Simulation summary

gaseous BMe(OtBu), name: (tert-butoxo)(methyl)boron by B2GP-PLYP-D3(BJ)//ωB97X-D3(BJ) (remark: not checked against measurements) => IE_v 6.91 eV, adiabatic ionization energy 5.18 eV, adiabatic electron affinity EA_ad 0.00 eV, anion vertical detachment energy 0.30 eV
gaseous Sn(O2CH)⁻, triplet, rearranged, anion of: (formato)tin by ωB97X-D3(BJ) => minimum Sn-O distance 2.191 angstrom
RuF3 adsorbed on CsCl-type RuSi(110) with Ru/Si termination by rev-vdW-DF2 (remark: this method missed its lab check) => adsorption energy, with more negative values meaning stronger binding -3.98 eV, E_form (ref. Ru(s), HF(g), H2(g)) 0.46 eV
Ag [Fm-3m], pair of substitutional Cu and In atoms on the Ag sublattice, 108-site supercell, 4.13 Å apart, on lattice sites 4.11 Å apart, sharing 4 host neighbours by r²SCAN (remark: this method missed its lab check on indium's pairs in Cu and Ag) => Eb (positive if bound) -0.009 eV
aqueous cleavage of the Si-Si bond of Si(AsH2)(SiH3)(OH)-SiH3 (a cluster model of silicon with arsenic) by HF, 3 further explicit waters, etchant at 1 mol/L, associative path by r2SCAN-D4/SMD//B3LYP-D4 (remark: this method missed its lab check) => complexation free energy at 25 °C (reactant complex minus separated reactants) 14.2 kJ mol⁻¹, free energy of TS1 with respect to the isolated reactants at 25 °C (Si–F formation with 2 H transfers) 50.8 kJ mol⁻¹, ΔG(separated reactants → intermediate adduct) at 25 °C 41.7 kJ mol⁻¹, Gibbs free energy of TS2 (Si–Si cleavage with 2 H transfers) relative to the separated reactants at 25 °C 97.0 kJ mol⁻¹, Gibbs free energy change from the separated reactants to the product complex at 25 °C -78.6 kJ mol⁻¹
breakdown of CHNH already adsorbed on nickel (111) into CH* and NH* by rev-vdW-DF2 (remark: not checked against measurements) => reaction energy with each species adsorbed separately -0.47 eV
hydroxylated (0001) surface of wurtzite-type ZnO, bearing 5.6 bridging OH groups per square nanometre, reaction O-H* + SnMe(NMe2)3 → O-SnMe(NMe2)2* + HNMe2 (first ligand exchange), 1.08 nm² cell by transition-state theory on HSE06-D3(BJ)//r2SCAN+rVV10 (remark: r2SCAN+rVV10 missed its lab check on barriers; the polar slab has an unscreened field) => log10 of the rate constant in s⁻¹ from the adsorbed state at 100 °C 9.5, log10 of the rate constant in s⁻¹ from the adsorbed state at 200 °C 10.2, log10 of the rate constant in s⁻¹ from the adsorbed state at 300 °C 10.6, log10 of the rate constant in s⁻¹ from the adsorbed state at 400 °C 10.9
amorphous In-Ga-Zn-O (In:Ga:Zn = 3:2:1), O atom (bonded to 1 In and 2 Ga; to 2 Ga without the defect; 3.91 Å from the defect) at an O vacancy (charge +2; the missing O was bonded to 4 In; nearest metals In at 2.4 Å, In at 2.6 Å, In at 2.6 Å, In at 2.7 Å and Ga at 3.8 Å) by r²SCAN (remark: such values missed their lab check; a learned potential made the glass) => ¹⁷O quadrupole coupling constant (C_Q) 4.01 MHz, asymmetry parameter η of the electric field gradient tensor 0.86
thermal ALD cycle MoO2I2/purge/CH3CH2I/purge/H2/purge for Mo growth on Mo(110), doses: 10 Pa for 2 s then 100 Pa for 10 s then 100 Pa for 10 s, with 5 s purges by a mean-field microkinetic model on r2SCAN+rVV10//rev-vdW-DF2 (worse than guessing on published processes) (remark: this model missed its lab check; saturation is unsure, as dense layers rebuild the surface; no growth of Mo, with solid MoO2 favoured; that may be false, as this functional puts deposition too far uphill) => net growth per cycle of molybdenum at a deposition temperature of 100 °C 0.00 atoms/nm², net growth per cycle of molybdenum at a deposition temperature of 400 °C 0.00 atoms/nm²
gas-phase negative ion formation via e⁻ + BHI2 → BI2⁻ + H by B2GP-PLYP-D3(BJ)//ωB97X-D3(BJ) (remark: not checked against measurements) => 0 K thermochemical threshold energy 2.48 eV
the gas-phase ion-pair formation e⁻ + BH(NH2)2 → BH(NH2)⁺ + NH2⁻ + e⁻ by CCSD(T)//ωB97X-D3(BJ) (remark: not checked against measurements) => 0 K thermochemical threshold energy 11.67 eV
baddeleyite (ZrO2), V(O), on the O site with 4 Zr neighbours at a mean 2.21 Å, net spin 0 μB at charge 0 and 1 μB at charge -1 by HISS (remark: from an extrapolated curve; such barriers missed their lab check, and real ones can be far lower) => classical activation energy for electron capture at charge 0, from the CC diagram 0.03 eV, electron capture barrier from Marcus theory (initial charge state 0) 0.04 eV
atomic phosphorus adsorbed as a layer on Ir(111), 1.03 nm² cell by rev-vdW-DF2 (remark: the surface itself rearranges; at best metastable in rev-vdW-DF2) => Φ at 16.5 adsorbates per nm² 4.67 eV, average QTAIM (Bader) charge per adsorbate at 16.5 nm⁻² 0.09 e
InN, N vacancy, charge +3, no free-carrier scattering, averaged over directions by HSE06 (partly with r2SCAN force constants) + T-matrix and Boltzmann transport (remark: the same calculation in r2SCAN missed its lab check on dopants that give free carriers; the defect's scattering is probably a little low; a lower structure may have been missed; this charge state may not be the stable one) => 300 K lattice thermal conductivity at a defect density of 1E17 cm-3 132 W/m·K, phonon thermal conductivity at room temperature and a defect density of 1 × 10¹⁸ cm⁻³ 126 W/m·K, 300 K lattice thermal conductivity at a defect density of 1E19 cm-3 97.8 W/m·K, lattice thermal conductivity κL (300 K, 1e20 defects/cm³) 43.9 W/m·K, lattice part of the thermal conductivity at room temperature with 1 × 10²¹ defects per cm³ 13.5 W/m·K
the gas-phase oxidative addition Pt(CH3)2(cod) + SiH2Cl2 → PtH(SiHCl2)(CH3)2(cod), cod: 1,5-cyclooctadiene by r2SCAN-D4//ωB97X-D3(BJ) (remark: the same calculation in ωB97M-V missed its lab check on transition metals' reaction enthalpies) => enthalpy of reaction at 298 K -18.3 kJ mol⁻¹
amorphous In-Ga-Zn oxide (In:Ga:Zn = 10:1:1), In atom (bonded to 4 O and 1 H; to 5 O without the defect; 1.95 Å from the defect) at an O vacancy holding two H (charge 0; as two H on metals; the missing O was bonded to 3 In; nearest metals In at 1.7 Å, In at 2.3 Å, In at 2.3 Å, In at 3.1 Å and In at 3.6 Å) by LAK on r2SCAN geometries (remark: such values missed their lab check, which had only other elements; a learned potential made the glass) => nuclear quadrupole interaction constant C_Q(¹¹⁵In) 249 MHz
Y5S7 [C2/m], r2SCAN structure, axes b < c < a by r2SCAN with spin–orbit coupling => vF (Fermi-surface average) 6.03 ×10⁵ m/s
one N atom replacing one O atom in a-InGaZnO4, at an O site originally bonded to Zn at 1.97 Å, Ga at 2.01 Å, In at 2.11 Å, In at 2.54 Å by HSE06 (relaxed in HSE06) (remark: a learned potential made the glass; not checked against measurements, and a related check on crystals missed; one site in one model) => donor level (+/0) below Ec 0.99 eV, acceptor level (0/-) below Ec 0.78 eV, transition level (+/-) above Ev 1.63 eV, donor level (+/0) above Ev 1.52 eV, acceptor level (0/-) above Ev 1.73 eV
Pd(111) + 22.9 H/nm² (adsorbed on the bare surface), removal of one surface atom as Pd(g), 0.79 nm² cell by r2SCAN+rVV10 (remark: not checked against measurements; an upper bound; its electronic state is in doubt; r2SCAN+rVV10's magnetism here may be an artefact) => lowest removal energy found among the sites, with any ligands supplied by the surface 5.78 eV
3C-SiC [F-43m], Pt(Si), in the growth that favours it most, with chemical potentials relative to the elements of -0.86 eV for Pt and -0.59 eV for Si by r2SCAN with HSE06 band edges (remark: not checked against measurements) => ΔEf(q = +2) with the Fermi energy at the VBM 3.21 eV, ΔEf(q = +1) with the Fermi energy at the VBM 4.12 eV, ΔEf(q = 0) with the Fermi energy at the VBM 5.51 eV, ΔEf(q = -1) with the Fermi energy at the VBM 7.40 eV, ΔEf(q = -2) with the Fermi energy at the VBM 10.26 eV, formation energy ΔEf with the Fermi level at the center of the bandgap 5.23 eV
aqueous cleavage of the Ti-N bond of Ti(NH2)3-NHTi(NH2)3 (a cluster model of a nitrogen-rich nitride of Ti) by H2O2 (keeping its O-O bond), 3 further explicit waters, etchant at 1 mol/L, an alternative to the lowest path found, a path on which the metal first binds the new group by PBE0-D3(BJ)/SMD//B3LYP-D4 (remark: this method missed its lab check; the metal has fewer neighbors than in many solids, so may react far more easily than its film; the metal may hold too few waters; ωB97M-V's barriers on metals are below measured ones; forms with a further bridge, which can be much lower, were left out) => Gibbs free energy of activation ΔG‡ at 25 °C for the greatest climb from the reactants or any previously reached minimum 46.3 kJ mol⁻¹
amorphous In-Ga-Zn oxide (In:Ga:Zn = 4:1:1), Zn atom (neighbours O at 2.03, 2.06, 2.11 and 2.12 Å; H at 1.77 Å; nearest metal In at 2.99 Å; 1.77 Å from the defect) at interstitial H (charge -1; as H on metal; nearest metals Zn at 1.8 Å, In at 1.8 Å, In at 2.8 Å, Ga at 2.9 Å and In at 3.0 Å) by LAK on r2SCAN geometries (remark: such values missed their lab check; a learned potential made the glass; usually not the lowest form at this charge) => ⁶⁷Zn quadrupole coupling constant (C_Q) 18.3 MHz, asymmetry parameter η of the electric field gradient tensor 0.47
amorphous Al2O3 with 7.2 F per nm², Zr atom (bonded to 4 Cl, and to F and O of the surface) of intact adsorbed ZrCl4, coverage 0.90 per nm² by r2SCAN ΔSCF on r2SCAN+rVV10 geometries (remark: its lab check passed, but had no case like this; one small patch, and a learned potential made the glass; the surface is metastable, as it has a lower form; its calibration, in a metal, may not carry over; a bond of the surface opens; less sure for a transition metal in a compound) => Zr 3d5/2 XPS binding energy referred to the vacuum level of the surface before adsorption and calibrated to a single measured peak 188.83 eV
unsupported (101) nanosheet comprising 8 cationic layers of orthorhombic Pca21-Hf0.5Zr0.5O2, polar axis c, Hf and Zr in alternate planes, with 2 H2O taken up on each face and 1 × (H⁺ taken off on the positive face and H⁺ added on the negative face) per 37 Å² cell by r2SCAN+rVV10 (remark: not checked against measurements) => bulk-normalized polar displacement at the slab center (component along the bulk polarization) 106 %, in-plane polar displacement of cations relative to anions at the film centre (magnitude) 0.212 angstrom, surface-normal component of the polar displacement at mid-thickness (cations vs. anions, toward the positive face) 0.222 angstrom